DFT results

gas-phase reaction HfEt(OMe)3 → HfEt(OMe)2 + OMe / ωB97M(2)//PBE0-D3(BJ) (remark: not checked against measurements) / ΔH_diss(298 K) of the bond: 516.1 kJ mol⁻¹